Calculated properties

| crystal | system | theory | remark | peak electron-impact total ionization cross section (TICS) [Å²] | incident electron energy at maximum ionization cross section [eV] |
|---|---|---|---|---|---|
| gaseous IrF3 | name: iridium trifluoride | binary-encounter-Bethe (BEB) theory on Hartree-Fock orbitals with an ωB97M-V threshold | not checked against measurements; Hartree-Fock's electronic state may differ from DFT's | 7.19 | 112 |
| gaseous SiCl3(NMe2) | name: trichloro(dimethylamino)silane | binary-encounter-Bethe (BEB) theory on Hartree-Fock orbitals with an ωB97M-V threshold | not checked against measurements | 18.7 | 74 |